crystal & symmetry & system & method & remark & result \\
\hline
reaction step from Al(CH$_3$)$_3$F* and MoOF$_3$* to Al(CH$_3$)$_2$F* and MoO(CH$_3$)F$_3$* on the Mo(110) facet & - & - & harmonic transition-state theory on rev-vdW-DF2 & this method missed its lab check on barriers; a pose with a barely broken bond is lower; only an estimate, as no saddle converged; further bonds break past the saddle & log10 of the backward rate constant in s⁻¹ (300 °C, per site at unit coverages) 7.4 \\
monoclinic (P21/c) Hf0.5Zr0.5O2 with La on 12.5% of the cation sites and compensating vacancies on 3.12% of the O sites & - & clamped to the polar phase's (111) plane at +2% biaxial strain, in its own lowest orientation, one quasi-random Hf14Zr14La4O62 cell & r²SCAN+rVV10 & not checked against measurements & shortest edge of the pseudocubic cell 5.059 Å; middle edge of the pseudocubic cell 5.196 Å; longest edge of the pseudocubic cell 5.361 Å \\
Nb$_3$Ru$_5$B$_2$ & P4/mbm, no. 127 & r2SCAN structure & LAK + Boltzmann transport with a constant mean free path & the same calculation in r2SCAN missed its lab check; so anisotropic that a polycrystal's value can lie far from the mean & apparent carrier density from the size of the mean Hall coefficient at 295 K 0.191 ×10²² cm⁻³ \\
clean Cu(111) & - & Si atom (bonded to 3 H and N, and to 3 Cu of the surface; one of 2 alike) of intact adsorbed trisilylamine, coverage 1.14 per nm² & RPBE ΔSCF on r²SCAN+rVV10 geometries & not checked against measurements & core-level Si 2p3/2 binding-energy shift (relative to Si bonded to 3 H and N in gaseous SiH3(NSi2H6), after adding the adsorbate-free surface's work function) -1.66 eV \\
amorphous SiO$_2$ with 4.1 Si-CH$_3$ groups/nm² & - & reaction Ru(tmm)(CO)3 → Ru(tmm)(CO)2* + CO (Ru(tmm)(CO)3 = tricarbonyl(trimethylenemethane)ruthenium), 1.45 nm² cell, gas at 10 Pa & transition-state theory on ωB97M-V//r²SCAN+rVV10 & r2SCAN+rVV10 missed its lab check on sticking probabilities; may include the release of crowding strain; one patch of a glass that a learned potential made; the saddle may be that of another motion; the slab may have a lower form & log10 of the net rate per site in s⁻¹, ignoring competing reactions (150 °C) -11.4; log10 of the net rate per site in s⁻¹, ignoring competing reactions (250 °C) -8.9; log10 of the net rate per site in s⁻¹, ignoring competing reactions (350 °C) -7.1; log10 of the net rate per site in s⁻¹, ignoring competing reactions (450 °C) -5.8 \\
a free-standing (100) film of 6 cation layers cut from non-polar orthorhombic (Pbcn) Hf0.5Zr0.5O2 & - & indexed on a 4.9 × 5.7 × 5.2 Å cell, Hf and Zr in alternate planes, at -1.5% biaxial strain, bare & one-shot HSE06 on r²SCAN+rVV10 orbitals and geometries & not checked against measurements; it may have no barrier to the lower form; only metastable & surface energy (mean of both faces, relative to the equally strained crystal) 2.0 J/m2; energy relative to the bulk monoclinic (P21/c) phase without strain 709.8 meV per cation \\
organosilicate glass (SiCOH) with two methyl groups to three Si (modelled as Si27C18O45H54) & - & reaction Si-CH3 + CH3OH → Si-OCH3 + CH4 of one molecule with one Si-CH3 bond, lowest found in a search over such bonds & rev-vdW-DF2 on r²SCAN+rVV10 geometries & barely checked against measurements; the glass is a bond-switching model; probably about 0.2 eV too low, to judge by coupled cluster on molecules & transition-state energy (relative to the free gas and the empty glass) 1.41 eV \\
gaseous i-C3F7 & - & name: heptafluoroisopropyl radical & PBE0-D3(BJ)//ωB97X-D3(BJ) & this method's mean absolute error is over its lab check's limit & adiabatic electron affinity 2.34 eV \\
a-InGaZnO (In:Ga:Zn = 1:2:1) & - & O atom (bonded to 1 In and 2 Ga at 1.82 to 2.13 Å), defect-free, quenched sample 2 & HSE06 on r²SCAN geometries & such values missed their lab check; a learned potential made the glass & quadrupole coupling C_Q of ¹⁷O 5.04 MHz \\
SiFI3 adsorbed on Si-terminated IrSi(011) (axes b < a < c) & - & - & optB88-vdW//rev-vdW-DF2 & the same calculation in rev-vdW-DF2 missed its lab check on binding energies; some starts fell apart, so it may be short-lived & harmonic free energy of adsorption at 10 Pa (200 °C) 0.43 eV; harmonic free energy of adsorption at 10 Pa (300 °C) 0.69 eV; harmonic free energy of adsorption at 10 Pa (400 °C) 0.95 eV \\
rutile TiO$_2$ & - & (111) film at -0.5% biaxial strain, space group C2/m, the ideal rutile cell's axes a ≤ b & PBEsol & the same calculation in PBEsol on the r2SCAN+rVV10 structure missed its lab check; its symmetry isn't settled & optical permittivity along a 7.36; optical permittivity along b 7.36; optical permittivity along c 8.80 \\
Si(110), with one H on each top Si atom & - & etch step (*Si)(*SiH)2Si(OH) + H2O(g) + H2O(g) → (*Si)(*SiH)Si(OH)2 + *SiH2 + H2O(g) (H2O breaking the Si-Si chain bond, with a second H2O as the proton's relay), 1.25 nm² cell & HSE06-D3(BJ)//r²SCAN+rVV10 & r2SCAN+rVV10 missed its lab check on barriers; a lower path may exist & activation barrier (from the adsorbed state) 2.47 eV; transition-state energy (relative to the separated reactants) 1.67 eV; reverse barrier (from the adsorbed products) 1.64 eV \\
pseudomorphic Co on bare θ-TaN(0001), ending in Ta & - & 1 monolayer & r²SCAN+rVV10 & the slab's magnetism may be an artefact & work function 3.83 eV; shortest distance from the first layer to substrate Ta 2.58 Å; Bader charge per atom of the first layer -0.36 e; magnitude of the top layer's Hirshfeld spin moment per atom 1.73 μB; top layer's d-band centre relative to the Fermi level -1.54 eV \\
bare Ru(0001) & - & reaction Ru(tmm)(CO)3 → C7H5O3Ru* + H* (by C-H scission; Ru(tmm)(CO)3 = tricarbonyl(trimethylenemethane)ruthenium) at a full inhibitor layer of butylphosphonic acid (bound by BuPO3H2 → PC4H10O3* + ½ H2; 5.7 per nm²), 1.57 nm² cell, gas at 10 Pa & transition-state theory on optB88-vdW//r²SCAN+rVV10 & not checked against measurements; a surface atom is drawn up, over an unknown barrier; from a constrained structure, not a true saddle; its electronic state is in doubt; the reference layer relaxed to a lower form; with estimated vibrations & log10 of the rate constant of the reaction from the adsorbed state in s⁻¹ (250 °C) -64.6 \\
SiMe3Cl adsorbed on Ir(111), with a quarter layer of O in fcc hollows (2×2) & - & coverage 0.98 per nm², intact & rev-vdW-DF2 & at best metastable, as a reacted form is lower in r2SCAN+rVV10 & shortest bond from adsorbate Cl to surface Ir 2.56 Å \\
low-density a-InGaZnO$_4$ (ρ = 5.53 g/cm³) & - & O atom (bonded to 2 In, 1 Ga and 1 Zn at 1.86 to 2.32 Å), defect-free, quenched sample 7 & r2SCAN & such values missed their lab check; a learned potential made the glass & quadrupole coupling C_Q of ¹⁷O 4.50 MHz; field-gradient asymmetry η 0.41 \\
amorphous-phase Ga$_2$O$_3$ & - & O atom (neighbours Ga at 1.84 Å (which has 4 O), Ga at 1.96 Å (5 O), Ga at 2.04 Å (4 O); 2.48 Å from the defect) at an O vacancy (charge 0; the missing O was bonded to 3 Ga; nearest metals Ga at 1.4 Å, Ga at 1.6 Å, Ga at 2.1 Å, Ga at 3.0 Å and Ga at 3.4 Å) & r²SCAN with half a core hole & such values missed their lab check; a learned potential made the glass & shift of the onset of the O K-edge absorption (relative to the same atom without the defect) -0.76 eV; shift of the centroid of the O K-edge absorption (relative to the same atom without the defect) -0.42 eV \\
vacuum-separated HfO$_2$ (100) slab containing 6 cation planes and constructed from the non-centrosymmetric orthorhombic structure (space group Pca2_1) & - & polar axis c, with 1 × (O added as a peroxide) on each face per 25 Å² cell & r²SCAN+rVV10 & not checked against measurements; the k-mesh can miss a band edge & electron affinity (from the bulk band edge, mean of both faces) 2.83 eV \\
thermal ALD of RhSi on Si-terminated MnP-type RhSi(011) (axes b < a < c) from RhCl3, then SiH3Cl & - & doses: 10 Pa for 2 s then 100 Pa for 10 s, with 5 s purges & a mean-field microkinetic model on r²SCAN+rVV10//rev-vdW-DF2 (worse than guessing on published processes) & this model missed its lab check; growth from the precursor alone may be false; some by-products' volatility is assumed; saturation is unsure, as dense layers rebuild the surface; self-limited growth, off the film's composition & net Rh growth per cycle (100 °C) 2.6 atoms/nm²; net Si growth per cycle (100 °C) 1.8 atoms/nm² \\
wurtzite GaN & P63mc & vacancy of N, net spin 0 μB at charge +1 and 1 μB at charge 0 & r2SCAN & one charge would lose its carrier to a band; this method missed its lab check & transition level above valence band (+1/0) 2.43 eV; transition level below conduction band (+1/0) -0.07 eV \\
epitaxial Al$_{0.25}$Ga$_{0.75}$N on GaN(0001) with no misfit strain relaxation & - & Ga atom (bonded to 4 N at 1.95 to 1.96 Å; 1.6 Å into the Al0.25Ga0.75N from the interface at the Ga face (0001) of GaN) in a stack & r²SCAN ΔSCF on HSE06 geometries & atoms' shifts narrowly missed their lab check; one small model of the interface; the alloy is an ordered stand-in; includes this model's interface dipole & core-level Ga 2p binding-energy shift (relative to the mean line inside the GaN) 0.12 eV \\
gas-phase dissociative ionization e⁻ + AlH2(OtBu) → AlH2 + OtBu⁺ (rearranged) + 2 e⁻ & - & - & ωB97M-V//ωB97X-D3(BJ) & not checked against measurements & thermochemical threshold energy at 0 K 10.89 eV \\
P_Ni substitution at the Σ3 (111)[1$\bar{1}$0] STGB in CsCl-type NiAl & - & 1.76 solute atoms per nm² & r2SCAN & - & shortest P-Ni distance 2.13 Å; shortest P-Al distance 2.52 Å; Bader charge of the P solute -1.84 e; expansion normal to the boundary, relative to the clean one 0.04 Å \\
an isolated pair of neutral Fe and Ge atoms & - & lowest electronic state found, spin-unrestricted & scalar-relativistic r²SCAN & spin-contaminated, so the true ground state's may differ & net number of unpaired spins (1.1 Å apart) 0.00; net number of unpaired spins (1.8 Å apart) 2; net number of unpaired spins (2 Å apart) 2 \\
a 5-atom Mn cluster on monolayer MoS2 & - & lowest form found, unreacted with the surface & PBEsol & the same calculation in r2SCAN+rVV10 missed its lab check; rests on an intact structure that is metastable against reacting with the surface & energy to detach one atom as an isolated adatom 1.70 eV; energy to split into adsorbed clusters of 3 and 2 atoms 1.59 eV \\
amorphous indium zinc oxide with an atomic In:Zn ratio of 1:2 & - & O atom (bonded to 2 In and 2 Zn; 2.92 Å from the defect) at interstitial H (charge -1; as H on metal; nearest metals Zn at 1.6 Å, In at 1.9 Å, Zn at 2.7 Å, Zn at 2.8 Å and Zn at 2.8 Å) & r2SCAN & not checked against measurements; a learned potential made the glass; the structure isn't a minimum in HSE06; usually not the lowest form at this charge; without the cell's charged background, about 0.2 eV higher per unit of positive charge; with the core hole its sign may differ & initial-state O 1s binding-energy shift (relative to its element's mean in the defect-free film) 0.38 eV; initial-state O 1s binding-energy shift (relative to the same atom without the defect) -0.04 eV \\
NiSi & Pnma & MnP-type structure, axes b < a < c, in shear on (100) along [010], other stresses relaxed & PBEsol & the same calculation in r2SCAN missed its lab check; not well converged with the k-mesh, so an early peak may not be real & ideal shear strength (first peak of the true stress) 13.2 GPa \\
gas-phase electron-impact dissociative ionization e + SbOF$_3$ → SbF$_3$⁺ + O + 2e & - & - & B2GP-PLYP-D3(BJ)//ωB97X-D3(BJ) & not checked against measurements & thermochemical threshold energy at 0 K 13.87 eV \\
180° polarization domain wall on (31$\bar{4}$0) in wurtzite-structure BeO & - & an IDB* with a kink every 3½ cells, whose step moves those kinks, at -4% biaxial strain across the polar axis & r²SCAN+rVV10 & not checked against measurements & wall energy 300.7 mJ/m²; barrier for the whole wall to move one step 188.4 mJ/m²; field that removes the barrier for the whole wall to move at 0 K 40 MV/cm; change in polarization across the wall 275.4 μC/cm² \\
the gas-phase dissociative ionization e⁻ + IrHF → IrF + H⁺ + 2 e⁻ & - & - & r²SCAN-D4//ωB97X-D3(BJ) & not checked against measurements; includes a large, rough spin-orbit shift; a ground state's spin is unsure & thermochemical threshold energy at 0 K 16.48 eV \\
polar orthorhombic (Pca21) HfO2 with La on 12.5% of the cation sites and W on 6.25% of the cation sites & - & stress-free, one quasi-random Hf26La4W2O64 cell & r²SCAN+rVV10 & - & mean Bader charge of La 2.15 e; mean Bader charge of Hf 2.73 e; mean Bader charge of W 3.11 e; mean Bader charge of O -1.34 e \\
polar o-HfO$_2$ with 6.25% of the cations replaced by Sr and 3.12% of the O sites left vacant as compensation & - & (001) film at 0% biaxial strain, one quasi-random Hf30Sr2O62 cell, single domain, axis 1 the long one and 3 along the polarization as counted from fluorite & PBEsol & not checked against measurements & elastic constant C11 348 GPa; elastic constant C22 345 GPa; elastic constant C33 351 GPa; elastic constant C23 116 GPa; elastic constant C13 111 GPa; elastic constant C12 136 GPa \\